Calculations on the H_{i} defect in Cs2PdF4 (I4/mmm) with r2SCAN+rVV10, against HSE06's band edges yield an interstitial hydrogen donor depth EC − ED of 2.07 eV, an acceptor energy level EA measured from the top of the valence band of 3.53 eV and a depth ΔE of the deepest defect level from the closer of Ec and Ev of 2.07 eV. Calculations on the H_{i} defect in ThSnI6 (P-31c) with r2SCAN+rVV10, against HSE06's band edges yield an interstitial hydrogen donor depth EC − ED of 2.31 eV, an acceptor energy level EA measured from the top of the valence band of 1.06 eV and a depth ΔE of the deepest defect level from the closer of Ec and Ev of 1.06 eV.